* Ta₂Te₃, nanosheet: DFT-r2SCAN lattice parameter a 3.571 Å, cell length b 10.34 Å, geometric thickness (center to center of the outermost atoms) 4.093 Å
* Ti₃Ni₃GeSi₂, (101̄0) thin film, ≈10-Å-thick layer with the outermost Si substituted by V, indices in the ordered crystal's lattice basis: DFT-PBEsol net magnetization 0.36 μB per atom